| Formula | Space group | System | Theory | Remark | Result |
|---|---|---|---|---|---|
| amorphous In-Ga oxide (In:Ga = 2:1) | - | In atom (bonded to 5 O at 2.05 to 2.34 Å), defect-free, quenched sample 4 | DFT (r2SCAN) | such values missed their lab check, which had only other elements; a learned potential made the glass | indium-115 quadrupolar coupling C_Q -339 MHz; EFG asymmetry parameter η 0.88 |
| H at an interstitial site in amorphous In-Ge oxide (In:Ge = 5:1 at. ratio) | - | average over sites | hybrid DFT (HSE06) | a learned potential made the glass; probably too shallow; leaves out levels buried in the valence band, so may be too shallow | occupied Kohn-Sham level of H relative to the CBM, charge state -1 -1.74 eV |
| rutile O₂Ti | P4₂/mnm | substitutional Mn impurity at the Ti site, charge -1, spin 2, about D2h symmetry, nucleus: Ti with 6 O at 1.89 to 2.00 Å, 2.9 Å from the atom with the most spin, mean of 2 alike | r2SCAN on HSE06 geometries | hardly checked against measurements for such a metal; in a test radical the isotropic part was over 25% off the all-electron value | isotropic HFCC of titanium-47 -1.31 MHz; ⁴⁷Ti anisotropic hyperfine coupling b (A∥ = a + 2b) -0.17 MHz |
| acid dissociation [Sn(H₂PO₄)(OH)₃(H₂O)₂] ⇌ [Sn(HPO₄)(OH)₃(H₂O)₂]⁻ + H⁺ in water | - | ligand, in any protonation state: phosphate | r2SCAN-D4/SMD//B3LYP-D4 with no outer waters and a literature proton hydration energy | the same calculation in ωB97M-V/SMD missed its lab check; the method's mean absolute error on like measurements is 4.0 log units | acid ionization constant (pK_a) at 25 °C 1.5 |
| amorphous InGaZnO4 (cooled at 270 K/ps) | - | O atom (neighbours Ga at 1.91 Å (which has 5 O), Ga at 1.91 Å (5 O), In at 2.20 Å (5 O); 3.59 Å from the defect) at an O vacancy with one H 3.6 Å away (charge -1; as H on metal; the missing O was bonded to 2 In and 1 Ga; the metals nearest to the vacant site are Zn at 1.5 Å, In at 1.9 Å, Zn at 2.1 Å, Zn at 2.6 Å and Ga at 3.0 Å) | r2SCAN ΔSCF | not checked against measurements; a learned potential made the glass; metals trap two of the electrons, and in HSE06 such forms are almost never as stable as charge +1; includes a lasting rearrangement of the glass; without the cell's charged background, about 0.2 eV higher per unit of positive charge | O 1s BE shift vs. mean O BE of the defect-free film -0.24 eV |
| first transition state in the aqueous cleavage of the Sn-O bond of Sn(OH)3-OGa(OH)2(H2O) (a cluster model of an oxide of In, Ga, Zn or Sn, such as IGZO or ITO) by HF2⁻ | - | 3 further explicit waters, etchant at 1 mol/L, a path on which the metal first binds the new group; at this point: Sn-F forms and H transfer | B3LYP-D4/C-PCM | - | Sn–O_LG distance (LG: leaving group) 2.159 angstrom; imaginary frequency (absolute value) 44 cm-1; Sn···F distance for the bond being formed 3.107 angstrom; attack angle relative to the bond to the leaving group 90 ° |
| amorphous Ga-Zn oxide (Ga:Zn = 2:1) | - | O atom (bonded to 2 Ga and 1 Zn at 1.83 to 2.05 Å), defect-free, quenched sample 8 | HSE06 on r2SCAN geometries | such values missed their lab check; a learned potential made the glass; the sign means little, as η is near 1 | C_Q(¹⁷O) 4.93 MHz |
| amorphous In-Ga mixed oxide with a molar In-to-Ga ratio of 1:1 | - | O atom (bonded to 3 In and 1 Ga; to 4 In without the defect; 3.54 Å from the defect) at interstitial H (charge -1; as a hydroxyl; nearest metals Ga at 2.4 Å, Ga at 2.6 Å, Ga at 2.6 Å, In at 2.7 Å and In at 3.4 Å) | DFT (r2SCAN) | not checked against measurements; a learned potential made the glass; metals trap two of the electrons, and in HSE06 such forms are almost never as stable as charge +1; without the cell's charged background, about 0.2 eV higher per unit of positive charge; with the core hole its sign may differ | initial-state oxygen 1s core-electron binding energy minus its mean value in the film without defects -0.11 eV; O 1s binding energy shift without final-state effects, relative to the same atom in the absence of the defect -0.24 eV |
| H/Si(100)-(2×1) with H-Si-Si-H dimers | - | etch step (*Si)2(*SiH)SiH + H(g) → (*Si)2SiH2 + *SiH (H• breaking the Si-Si dimer bond; doped with P; P in place of a subsurface Si, two bonds from the site), simulation cell of 1.18 nm² | rev-vdW-DF2//r2SCAN+rVV10 | not checked against measurements; a state is metallic, and so sensitive to the k-mesh | relative energy of the product at the best site found (separated reactants as zero) -2.08 eV |
| CTa₂ | P3̄m1 | F interstitial migration, highest saddle point for 3D diffusion, F coordinated by 4 Ta and 1 C, host C displaced from lattice sites | DFT (r2SCAN) | rough, from a coarse k-mesh | defect relaxation volume 13.1 Å³ |
| non-crystalline In–Ga–Zn oxide with [In]:[Ga]:[Zn] = 3:1:1 | - | O atom (bonded to 3 In and 1 Zn; 3.74 Å from the defect) at an O vacancy (charge +2; the missing O was bonded to 3 In; nearest metals In at 2.4 Å, In at 2.5 Å, In at 3.0 Å, Zn at 3.1 Å and In at 3.2 Å) | HSE06 on r2SCAN geometries | such values missed their lab check; a learned potential made the glass | C_Q(¹⁷O) 2.34 MHz |
| the first intermediate in the aqueous cleavage of the Si-O bond of Si(OH)3-OH by H3PO4 | - | 4 further explicit waters, etchant at 1 mol/L, associative path; at this point: adduct | ωB97M-V/SMD//B3LYP-D4 | - | Wiberg bond order (WBO) of the silicon–oxygen bond to the leaving group 0.73; intrinsic atomic orbital partial charge on the central silicon atom 1.89 e; IAO charge q(O) of the leaving atom -0.92 e |
| 6-atom Mn nucleus on a Mo(110) substrate | - | lowest total energy among the structures sampled, no cluster-surface reaction | DFT-PBEsol | the same calculation in r2SCAN+rVV10 missed its lab check | energy per atom to break the cluster up completely into isolated adatoms on the surface 0.44 eV; dissociation energy for loss of one atom as an isolated adatom 0.66 eV; per-atom atomisation energy of the adsorbed cluster into gas-phase atoms, leaving the clean slab 4.14 eV; E_frag (4 + 2 atoms, fragments adsorbed) 0.80 eV; E_frag (3 + 3 atoms, fragments adsorbed) 0.87 eV |
| fluorine-terminated rutile SnO₂(110) at 9.3 F nm⁻² | - | reaction Sn(Me2amd)* + 3 F* → Sn vacancy + SnF3(Me2amd)(g) (Me2amd = N,N'-dimethylacetamidinate) at a top Sn atom (originally bonded to 5 O and 1 F), surface area of 1.29 nm² per cell | r2SCAN+rVV10 | not checked against measurements; sensitive to the slab's thickness | desorption energy of the volatile etch product 5.54 eV |
| gas-phase reaction W(OH)₃Br₂ + H₂O → W(OH)₄Br + HBr | - | - | ωB97X-D3(BJ) | - | length of the new tungsten–oxygen bond in the first reaction product 1.89 angstrom; MBO(W–O) for the new bond in the first product 1.15; partial atomic charge (Hirshfeld) on W in product 1 0.76 e; length of the newly formed H–Br bond in the second product 1.42 angstrom; Mayer bond index for the H-Br bond formed in the second product 0.99 |
| wurtzite GaN | - | substitutional Mn impurity at the Ga site adjacent to a substitutional Zn impurity at the Ga site, charge -1, spin 2, about Cs symmetry, nucleus: Ga with 4 N at 1.93 to 1.95 Å, 3.21 Å from the atom with the most spin, mean of 2 alike | hybrid DFT (HSE06) | the isotropic part lacks core polarization | A_iso(⁶⁹Ga) 14.0 MHz; b(⁶⁹Ga) (axial hf term, A∥ = a + 2b) 0.82 MHz |
| ferroelectric Pca2_1 Hf₀.₅Zr₀.₅O₂(001) film sandwiched between Mo(110) electrodes under short-circuit conditions | - | N = 8 cation planes, ordered solid solution, bcc Mo coherently strained to the film, abrupt single-domain slab, polarization measured from cubic Fm-3m fluorite, P along bottom→top, one H atom inserted between cation planes 5 and 6 from the bottom, one H per 79 Å² in-plane, neutral cell, planes indexed from the interface the polarization points away from | r2SCAN+rVV10 | not checked against measurements | defect-induced band-edge shift in cation plane 7 (referenced to EF) -0.09 eV; defect-induced band-edge shift in cation plane 8 (referenced to EF) 0.02 eV |
| Rh | Fm3̄m | pair of hydrogen and nitrogen interstitials, 108-site supercell, H–N distance 2.80 Å, 2 shared host neighbors, H coordinated by 6 Rh and N by 6 Rh | DFT (r2SCAN) | - | change in relaxation volume upon pair formation 0.0 Å³; largest shift in position of any host atom 0.11 angstrom; Bader charge on H -0.08 e; nearest H–Rh separation 1.90 angstrom; Bader charge on N -0.88 e; nearest N–Rh separation 1.99 angstrom |
| a shorted capacitor of wurtzite Zn0.67Mg0.33O (0001) between Hf(0001) electrodes | - | 8 cation planes thick, ordered alloy with zigzag chains of the rarer cation, hcp Hf strained to fit the film, single domain, at the interface that the polarization points toward | r2SCAN+rVV10 | not checked against measurements; an interface reacted; the film reconstructed here | number of contacts from film O to electrode Hf, normalized by interface area 55.1 per nm²; d_min(O_film–Hf_electrode) 2.07 angstrom; mean interfacial bond length between film O and electrode Hf 2.23 angstrom; number of contacts from film Zn to electrode Hf, normalized by interface area 22.0 per nm²; d_min(Zn_film–Hf_electrode) 2.88 angstrom; mean interfacial bond length between film Zn and electrode Hf 2.90 angstrom |
| As substituting for Si at the coincidence interface of Si-terminated NiSi2(111) with O-terminated α-quartz SiO2(0001) | - | one solute atom per 0.88 nm², matched at 7:4 surface cells, rotated by 19.1°, SiO2 strained by 2.4% and 2.4% | DFT (r2SCAN) | not checked against measurements; an idealized interface, with no sites tried inside the SiO2; the partner has distorted | E_seg,min (from a substitutional site in bulk NiSi₂, negative if bound) -1.20 eV |
| surface reaction Al(N(CH₃)₂)(C5H5)(ad) → Al(N(CH₃)₂)(ad) + C5H5(ad) on Al-terminated NiAl (100) | - | - | harmonic transition-state theory on RPBE//rev-vdW-DF2 | an adsorbate's ring lies on the surface, and has nearly left its metal; the saddle is mainly another motion than the bond's breaking | log10 of the rate constant of the forward reaction in s⁻¹ at 200 °C 4.9; log10 of the rate constant of the forward reaction in s⁻¹ at 300 °C 6.6; log10 of the rate constant of the forward reaction in s⁻¹ at 400 °C 7.7 |
| amorphous Ga-Zn mixed oxide with a molar Ga-to-Zn ratio of 1:5 | - | Zn atom (bonded to 4 O; 3.47 Å from the defect) at an O vacancy holding two H (charge 0; as two H on metals; the missing O was bonded to 1 Ga and 3 Zn; nearest metals Ga at 1.8 Å, Zn at 2.0 Å, Zn at 2.7 Å, Zn at 2.8 Å and Zn at 3.1 Å) | DFT (r2SCAN) | such values missed their lab check; a learned potential made the glass | ⁶⁷Zn quadrupole coupling C_Q (eQV_zz/h) 17.8 MHz; EFG asymmetry parameter η 0.63 |
| single gold atom on the (100) face of tantalum | - | - | RPBE | the same calculation in r2SCAN+rVV10 missed its lab check on barriers | Ed (hopping, easiest direction) 0.405 eV |
| the aqueous cleavage of the Si-Br bond of Si(SiH3)3-Br (a cluster model of silicon after a halogen's etch) by OH⁻ | - | 4 further explicit waters, etchant at 1 mol/L, an alternative to the lowest path found, associative path | ωB97M-V/C-PCM//B3LYP-D4 | this method missed its lab check; rough, as a constrained structure stands in for a saddle | free energy of activation ΔG_act (25 °C, max. rise from reactants or any prior minimum) 34.5 kJ mol⁻¹ |